DFT results

Ge$_{5}$SiN$_{8}$ (F-43m, cubic) was studied in r²SCAN (remark: without LO-TO splitting), where its highest phonon wavenumber at q = 0 (without LO–TO splitting) equals 883 cm^-1.
Within rigid-ion Morse (force field), Mg$_{4}$GeSiO$_{8}$ (P3m1, trigonal) (remark: without LO-TO splitting) is found to have a highest phonon wavenumber at q = 0 (without LO–TO splitting) of 887 cm^-1.
Mg$_{4}$ZnSe$_{5}$ (I-4m2, tetragonal) was studied in WC (remark: without LO-TO splitting), where its highest phonon wavenumber at q = 0 (without LO–TO splitting) equals 343 cm^-1.
Mg$_{2}$LaCuP$_{3}$ (P6$_{3}$/mmc, hexagonal) was studied in PET-MAD-S 1.6 (machine-learned potential) (remark: without LO-TO splitting), where its highest phonon wavenumber at q = 0 (without LO–TO splitting) equals 391 cm^-1.
Within PBEsol, In$_{4}$P$_{3}$As (R-3m, rhombohedral) (remark: without LO-TO splitting) is found to have a highest phonon wavenumber at q = 0 (without LO–TO splitting) of 242 cm^-1.
Ni$_{4}$Zn$_{3}$Al (I4/mmm, tetragonal) (lattice parameters set to Pt$_{4}$Zn$_{3}$Al values) was studied in SevenNet-l3i5 (machine-learned potential) (remark: without LO-TO splitting), where its highest phonon wavenumber at q = 0 (without LO–TO splitting) equals 213 cm^-1.
TeOF$_{2}$ (Pca2$_{1}$, orthorhombic) was studied in SevenNet-0+D3(BJ) (machine-learned potential) (remark: without LO-TO splitting), where its highest phonon wavenumber at q = 0 (without LO–TO splitting) equals 688 cm^-1.
Within rVV10, W$_{3}$TaSe$_{4}$Te$_{4}$ (Pmm2, orthorhombic) (remark: without LO-TO splitting) is found to have a highest phonon wavenumber at q = 0 (without LO–TO splitting) of 253 cm^-1.
KNa$_{2}$BiBr$_{6}$ (R3, rhombohedral) (under biaxial strain of -0.8% in the (0001) plane) was studied in r²SCAN (remark: without LO-TO splitting), where its highest phonon wavenumber at q = 0 (without LO–TO splitting) equals 169 cm^-1.
RaSrPd$_{2}$O$_{6}$ (P3m1, trigonal) was studied in r²SCAN+D3(BJ) (remark: without LO-TO splitting), where its highest phonon wavenumber at q = 0 (without LO–TO splitting) equals 621 cm^-1.
Na$_{2}$InAsIBr$_{5}$ (P1, triclinic) was studied in PBEsol (remark: without LO-TO splitting), where its highest phonon wavenumber at q = 0 (without LO–TO splitting) equals 175 cm^-1.
Within PBEsol, L12 Fe$_{3}$Ga (under biaxial strain of +2% in the (001) plane) (remark: without LO-TO splitting) is found to have a highest phonon wavenumber at q = 0 (without LO–TO splitting) of 305 cm^-1.
Within r²SCAN, CaPdNiP2 (I-4m2) (+2.4% uniaxial strain along [001]) (remark: without LO-TO splitting) is found to have a highest phonon wavenumber at q = 0 (without LO–TO splitting) of 371 cm^-1.
ZrPtAg (I4mm, tetragonal) (lattice parameters set to TiPtAg values) was studied in r²SCAN (remark: without LO-TO splitting), where its highest phonon wavenumber at q = 0 (without LO–TO splitting) equals 240 cm^-1.
Within BLYP, SrCa$_{3}$Zn$_{2}$ (P4mm, tetragonal) (remark: without LO-TO splitting) is found to have a highest phonon wavenumber at q = 0 (without LO–TO splitting) of 165 cm^-1.
Within Stillinger-Weber (force field), Cd$_{4}$ZnSeTe$_{4}$ (I-4m2, tetragonal) ((001) biaxial strain, ε$_{∥}$ = -2.25%, ε$_{⊥}$ = 0) (remark: without LO-TO splitting) is found to have a highest phonon wavenumber at q = 0 (without LO–TO splitting) of 272 cm^-1.